optB86b-vdW gives ordered YSi₀.₅Ge₀.₅ in Amm2, orthorhombic a density of states within about 0.2 eV of the Fermi energy of 0.497 states/eV per atom and an avg. Fermi velocity vF of 4.494 10⁵ m/s.